r²SCAN ΔSCF on r²SCAN+rVV10 geometries run on bare Ru(0001), surface Ru atom (bonded to H and 9 Ru; 0.1 Å below the adsorbate-free surface's top heavy atom) beside the adsorbed product of the step Ta(NMe2)5 → Ta(NMe2)4* + NMe2*, coverage 0.99 per nm² (remark: its lab check passed, but had no case like this; the product may have lower forms) finished: core-level Ru 3d5/2 binding energy (from the Fermi level, calibrated to one measured line) = 279.65 eV, core-level Ru 3d5/2 binding-energy shift (relative to the substrate's own line) = -0.34 eV, initial-state part of the Ru 3d5/2 shift (relative to the substrate's own line) = -0.31 eV, final-state (screening) part of the Ru 3d5/2 shift (relative to the substrate's own line) = -0.03 eV
rev-vdW-DF2 run on the reaction Ti(CH3CH(CH3)O)3* → Ti(CH3CH(CH3)O)2* + CH3CH(CH3)O* on Si-terminated C49-TiSi2(021) (axes a < c < b) (remark: this method puts whole depositions too far uphill; the surface itself rearranges) finished: reaction energy (each species adsorbed separately) = -0.58 eV
LAK on r²SCAN geometries run on amorphous InGaZnO4, O atom (bonded to 1 In, 1 Ga and 1 Zn; 3.84 Å from the defect) at interstitial H (charge -1; as H on metal; nearest metals In at 1.8 Å, Zn at 2.0 Å, In at 2.2 Å, In at 2.7 Å and Zn at 2.8 Å) (remark: such values missed their lab check; a learned potential made the glass; usually not the lowest form at this charge) finished: quadrupole coupling C_Q of ¹⁷O = 4.47 MHz
PBEsol ΔSCF on r²SCAN+rVV10 geometries run on α-cristobalite SiO2(101) with 4.9 Q³ silanols/nm², C atom (bonded to 3 H and C; one of 3 alike) of intact adsorbed Y(MeCp)3, surface coverage 0.61 nm⁻² (remark: its lab check passed, but had no case like this) finished: core-level C 1s binding energy (from the vacuum level of the adsorbate-free surface, calibrated to one measured line) = 290.10 eV
optB88-vdW//rev-vdW-DF2 run on CCHCC adsorbed on the Cu(111) surface (remark: the same calculation in rev-vdW-DF2 missed its lab check) finished: formation energy (against CH4(g) and H2(g)) = 7.98 eV
LAK on r²SCAN geometries run on amorphous Ga-Zn oxide (Ga:Zn = 1:1), O atom (neighbours Ga at 1.82 Å (which has 4 O), Ga at 1.89 Å (3 O), Ga at 1.93 Å (5 O); 2.98 Å from the defect) at an O vacancy holding one H (charge 0; as H on metal; the missing O was bonded to 2 Ga and 2 Zn; nearest metals Ga at 1.6 Å, Ga at 1.7 Å, Zn at 2.1 Å, Zn at 2.4 Å and Zn at 2.9 Å) (remark: a learned potential made the glass; this form is never the stable one in HSE06) finished: net s spin on the atom (in its PAW sphere) = 0.004 electrons, net p spin on the atom (in its PAW sphere) = 0.041 electrons
HSE06 run on monoclinic HfO2, vacancy-Nb pair (V(O)–Nb(Hf)), at the O site with 4 Hf neighbors (average distance 2.20 Å), spin moment 0 μB in the +1 charge state and 1 μB in the 0 charge state (remark: such values missed their lab check) finished: relaxation energy (charge +1, from the geometry of charge 0) = 0.84 eV, Huang Rhys factor (charge +1, from the geometry of charge 0) = 18, effective phonon energy (charge +1, along the +1/0 configuration coordinate) = 38 meV, relaxation energy (charge 0, from the geometry of charge +1) = 0.83 eV, Huang Rhys factor (charge 0, from the geometry of charge +1) = 18, effective phonon energy (charge 0, along the +1/0 configuration coordinate) = 37 meV
optB88-vdW//r²SCAN+rVV10 run on hydroxylated monoclinic ZrO2 (-111) surface with a bridging OH density of 4.5 nm⁻², reaction MoO2Br2 → MoO2Br* + Br*, surface cell area 1.33 nm² (remark: r2SCAN+rVV10 missed its lab check on barriers; an approximate top, which may be no true saddle; an unconfirmed saddle; includes a rearrangement of the surface; the adsorbed molecule has a nearly broken bond) finished: activation barrier (from the adsorbed state) = 0.03 eV
optB88-vdW//rev-vdW-DF2 run on Mo((CH3)3CN)2(N(CH3)2)2 adsorbed on Mo(110) precovered with 11.4 Si per nm², 1.75 nm² cell (remark: the same calculation in rev-vdW-DF2 missed its lab check on clean surfaces; the surface itself rearranges) finished: adsorption energy (negative if bound) = -2.64 eV, change in adsorption energy from the clean surface (positive if weaker) = 2.05 eV
LAK on r²SCAN geometries run on a-In–Ga–Zn–O with cation ratio In:Ga:Zn = 4:2:3, O atom (bonded to 2 In and 1 Ga at 1.82 to 2.11 Å), non-defective cell, melt-quench realization 2 (remark: such values missed their lab check; a learned potential made the glass) finished: quadrupole coupling C_Q of ¹⁷O = 3.72 MHz
r²SCAN-D4//ωB97X-D3(BJ) run on gas-phase DEA reaction AsHCl2 + e⁻ → AsCl2⁻ + H (remark: not checked against measurements; a ground state's spin is unsure) finished: thermochemical threshold energy at 0 K = 1.05 eV
r²SCAN+rVV10 run on Si(100)-(2×1), with one Cl on each dimer atom, C atom (in C2H5; bonded to 2 H and C, and to Si of the surface) of reacted AlEt3 (split into C4H10AlCl (with Cl from the slab, with no bond to the surface) and C2H5 (on Si)), coverage 0.85 per nm² (remark: other products may be lower) finished: bond length C-H = 1.10 Å, bond length C-C = 1.52 Å, bond length C-Si (to the surface) = 1.88 Å, height above the adsorbate-free surface's top heavy atom = 0.0 Å
PBE0-D3(BJ)//ωB97X-D3(BJ) run on the gas-phase dissociative electron attachment e⁻ + GaH2Cl → GaH2 + Cl⁻ (remark: not checked against measurements) finished: thermochemical threshold energy at 0 K = 0.99 eV
r²SCAN ΔSCF run on wurtzite GaN (space group P63mc), Si on Ga's site next to interstitial N, charge 0, atom: N with 1 N at 1.44 Å, 1 Si at 1.66 Å and 1 Ga at 1.86 Å, part of the defect (remark: such values missed their lab check) finished: core-level N 1s binding-energy shift (relative to the perfect crystal) = -0.25 eV, initial-state part of the N 1s shift (relative to the perfect crystal) = -0.77 eV, final-state (screening) part of the N 1s shift (relative to the perfect crystal) = 0.52 eV
r²SCAN on r²SCAN+rVV10 geometries run on bare (0001) surface of α-Al2O3, C atom (bonded to 3 H and C) of intact adsorbed EtSH, surface coverage 0.73 nm⁻² finished: Bader charge of C (ground state) = 0.00 e, Bader charge of C (with the core hole, counting its charge) = -1.11 e, adsorbate's gain of Bader electrons with the core hole (which overstates the charge transfer) = 0.08
optB88-vdW//rev-vdW-DF2 run on Ti5Si3 (space group P63/mcm), (10-10) surface, outer planes as cut: Ti2/Ti2Si2/Ti2/Ti2 at depths of 0.0/1.6/3.2/3.8 Å (remark: not checked against measurements) finished: surface energy (at mid-range chemical potentials) = 2.72 J/m²
optB88-vdW//rev-vdW-DF2 run on reaction 31 NiCp(NO)(g) + 6 Si2Cl6(g) + 67/2 H2(g) → Ni31Si12(s) + 31 CpH(g) + 31 NO(g) + 36 HCl(g) (remark: this method missed its lab check, putting depositions too far uphill) finished: electronic reaction energy = 38.41 eV, reaction free energy with each gas at 1 bar (200 °C) = 15.57 eV, reaction free energy with each gas at 1 bar (300 °C) = 10.74 eV, reaction free energy with each gas at 1 bar (400 °C) = 6.04 eV
r²SCAN-D4//ωB97X-D3(BJ) run on gas-phase ion-pair formation e⁻ + InMe2(SMe) → InMe(SMe)⁺ + CH3⁻ + e⁻ (remark: not checked against measurements) finished: thermochemical threshold energy at 0 K = 8.91 eV
r²SCAN+rVV10 run on Pca2_1 HfO2:(Y,Ce) with 12.5% Y and 6.25% Ce on the cation sublattice and 3.12% charge-compensating V_O on the O sublattice, zero pressure, single Hf26Y4Ce2O62 SQS realization, uniform (no nucleation or domain walls) switching via Pbcm with through-plane O displacement past the cations (remark: the polar phase is strongly distorted) finished: volume per cation site (at the transition state) = 34.09 Å³, computed band gap (at the transition state) = 1.99 eV
HSE06 on r²SCAN geometries run on amorphous In2O3, In atom (bonded to 5 O; 3.50 Å from the defect) at interstitial H (charge -1; as H on metal; nearest metals In at 1.8 Å, In at 2.0 Å, In at 2.8 Å, In at 3.2 Å and In at 3.3 Å) (remark: such values missed their lab check, which had only other elements; a learned potential made the glass; usually not the lowest form at this charge) finished: quadrupole coupling C_Q of ¹¹⁵In = 279 MHz
harmonic transition-state theory on rev-vdW-DF2 run on the reaction PF3* → PF2* + F* on Si-terminated Mo3Si(110) (remark: this method missed its lab check on barriers) finished: log10 of the forward rate constant in s⁻¹ (200 °C) = 3.9, log10 of the forward rate constant in s⁻¹ (300 °C) = 5.4, log10 of the forward rate constant in s⁻¹ (400 °C) = 6.5, log10 of the backward rate constant in s⁻¹ (300 °C, per site at unit coverages) = 3.9, log10 of the reaction probability per collision from the gas (300 °C) = -0.1
r²SCAN with semicore states run on a-In–Ga–Zn–O with cation ratio In:Ga:Zn = 1:1:4, O atom (bonded to 3 In and 1 Zn at 1.99 to 2.23 Å), non-defective cell, melt-quench realization 1 (remark: such values missed their lab check; a learned potential made the glass) finished: quadrupole coupling C_Q of ¹⁷O = -2.04 MHz
optB88-vdW//rev-vdW-DF2 run on reaction 2 Ru(acac)2(CO)2(g) + 8 H2(g) + 3 SiH4(g) → Ru2Si3(s) + 10 C2H4(g) + 4 CO(g) + 8 H2O(g), acac: acetylacetonate (remark: this method missed its lab check, putting depositions too far uphill) finished: electronic reaction energy = 3.00 eV, reaction free energy with each gas at 1 bar (200 °C) = -3.44 eV, reaction free energy with each gas at 1 bar (300 °C) = -5.03 eV, reaction free energy with each gas at 1 bar (400 °C) = -6.57 eV
scalar-relativistic r²SCAN run on an isolated pair of neutral B and As atoms, lowest electronic state found, spin-unrestricted finished: net number of unpaired spins (0.9 Å apart) = 0.00, net number of unpaired spins (1 Å apart) = 0.00, net number of unpaired spins (1.1 Å apart) = 0.00, net number of unpaired spins (1.2 Å apart) = 0.00, net number of unpaired spins (1.3 Å apart) = 0.00, net number of unpaired spins (1.4 Å apart) = 0.00